trigonal WMo2S2Se4 (P3m1)
functional: MS1
remark: doubtful: it includes the strain energy of another functional's geometry
formation enthalpy: -0.66 eV atom⁻¹

hexagonal ScCr2B6 (P6/mmm)
functional: HSE06 hybrid DFT
formation enthalpy: -0.48 eV atom⁻¹

tetragonal BaCaP (P4/nmm)
functional: DFT (PBEsol)
formation enthalpy: -0.84 eV atom⁻¹

Nb4P5 (I4/m)
functional: DFT (PBEsol)
formation enthalpy: -0.68 eV atom⁻¹